Within SOGGA, FeNi4 (No. 71) is found to have an enthalpy of formation of -0.03 eV per atom.

Within r²SCAN, SrBi2ZrO6 (No. 146) is found to have an enthalpy of formation of -2.35 eV per atom.

Within r²SCAN, Zn3Al2O6 (R3m) is found to have an enthalpy of formation of -2.32 eV per atom.

Within SOGGA11, Y4SiGe3O14 (Pm) (remark: doubtful: it includes the strain energy of another functional's geometry) is found to have an enthalpy of formation of -2.43 eV per atom.

Within mBEEF, CuAu-ordered CuGaS2 (P-4m2) is found to have an enthalpy of formation of -0.64 eV per atom.

Within HSE06, Ag2HgSiO4 (No. 121) is found to have an enthalpy of formation of -1.13 eV per atom.

SnIn2GeN4 (No. 121) was studied in SevenNet-l3i5 (machine-learned potential), where its enthalpy of formation equals 0.17 eV per atom.

MgPbHgSnTe4 (P2/m) was studied in revTPSS (remark: doubtful: it includes the strain energy of another functional's geometry), where its enthalpy of formation equals -0.37 eV per atom.